First-principles data

At the r²SCAN level, Al₁₆Fe₃Sc₄ (space group #123) shows a heat of formation of -0.36 eV atom⁻¹.

According to r²SCAN, Ti₅Si₂Sb₂ (space group #64) has a heat of formation of -0.73 eV atom⁻¹.

At the r²SCAN level, TcSrTeO₆ (space group #149) shows a heat of formation of -1.90 eV atom⁻¹.

At the r²SCAN level, ErSeF (space group #62) shows a heat of formation of -3.22 eV atom⁻¹.